Calculated properties

Crystal & Symmetry & System & Theory & Remark & ¹¹⁵In isotropic hyperfine constant [MHz] & ¹¹⁵In dipolar hyperfine coupling T (A∥ = A$_{iso}$ + 2T) [MHz] \\
\hline
bixbyite indium oxide & Ia$\bar{3}$ & $\mathrm{N_{O}}$–$\mathrm{H_{i}}$ center, charge +1, spin 1/2, about C1 symmetry, nucleus: In with 5 O at 2.15 to 2.23 Å and 1 N at 2.19 Å, 2.19 Å from the atom with the most spin & r2SCAN on HSE06 geometries & this charge is never the stable one; the isotropic part lacks core polarization & -168 & -1.01 \\
IGZO & P2/m & $\mathrm{Va_{In}}$–$\mathrm{Va_{O}}$ center, Ga and Zn ordered in rows, charge 0, spin 1/2, on the In site with 6 O at a mean 2.19 Å and the O site with 3 In and 1 Zn at a mean 2.12 Å, about Cs symmetry, nucleus: In with 6 O at 2.09 to 2.26 Å, 2.22 Å from the atom with the most spin, mean of 2 alike & DD-PBE0 on HSE06 geometries & the isotropic part lacks core polarization & -78.0 & -2.14 \\